Computed values

amorphous In-Ga-Zn oxide (In:Ga:Zn = 2:1:1), O atom (bonded to 3 In and 1 Ga; 3.37 Å from the defect) at an O vacancy with one H 2.3 Å away (charge -1; as H on metal; the missing O was bonded to 1 In, 1 Ga and 1 Zn; the metals nearest to the vacant site are Ga at 1.6 Å, In at 1.8 Å, Zn at 2.6 Å, Zn at 2.9 Å and Ga at 3.4 Å) by r²SCAN (remark: not checked against measurements; a learned potential made the glass; metals trap two of the electrons, and in HSE06 such forms are almost never as stable as charge +1; without the cell's charged background, about 0.2 eV higher per unit of positive charge; with the core hole its sign may differ) => initial-state O 1s core-level binding energy shift relative to the O average in the defect-free film -0.13 eV, initial-state oxygen 1s core-electron binding energy minus that of the same atom without the defect -0.18 eV
amorphous In-Zn oxide (In:Zn = 1:5), O atom (bonded to 1 In and 3 Zn; 2.68 Å from the defect) at an O vacancy holding one H (charge -1; as H on metal; the missing O was bonded to 1 In and 3 Zn; nearest metals Zn at 1.6 Å, Zn at 1.9 Å, In at 2.1 Å, Zn at 2.5 Å and Zn at 3.1 Å) by r²SCAN (remark: not checked against measurements; a learned potential made the glass; it may ionize in a larger cell; metals trap two of the electrons, and in HSE06 such forms are almost never as stable as charge +1; without the cell's charged background, about 0.2 eV higher per unit of positive charge; with the core hole its sign may differ) => initial-state O 1s core-level binding energy shift relative to the O average in the defect-free film -0.05 eV, initial-state oxygen 1s core-electron binding energy minus that of the same atom without the defect -0.29 eV
In-Zn-O in the amorphous phase (In:Zn at. ratio 2:1), O atom (bonded to 1 In and 2 Zn; 3.26 Å from the defect) at interstitial H (charge +1; as a hydroxyl; nearest metals Zn at 2.4 Å, In at 2.6 Å, Zn at 2.8 Å, In at 2.9 Å and In at 2.9 Å) by r²SCAN (remark: not checked against measurements; a learned potential made the glass; without the cell's charged background, about 0.2 eV higher per unit of positive charge; with the core hole its sign may differ) => initial-state O 1s core-level binding energy shift relative to the O average in the defect-free film -0.10 eV, initial-state oxygen 1s core-electron binding energy minus that of the same atom without the defect 0.15 eV
a-In–Ga–Zn–O with cation ratio In:Ga:Zn = 2:1:3, O atom (bonded to 1 In and 4 Zn; 2.98 Å from the defect) at an O vacancy with one H 2.6 Å away (charge -1; as H on metal; the missing O was bonded to 3 In and 1 Zn; the metals nearest to the vacant site are In at 1.8 Å, Zn at 2.3 Å, In at 2.3 Å, In at 2.6 Å and Zn at 2.8 Å) by r²SCAN (remark: not checked against measurements; a learned potential made the glass; it may ionize in a larger cell; metals trap two of the electrons, and in HSE06 such forms are almost never as stable as charge +1; without the cell's charged background, about 0.2 eV higher per unit of positive charge; with the core hole its sign may differ) => initial-state O 1s core-level binding energy shift relative to the O average in the defect-free film -0.16 eV, initial-state oxygen 1s core-electron binding energy minus that of the same atom without the defect -0.34 eV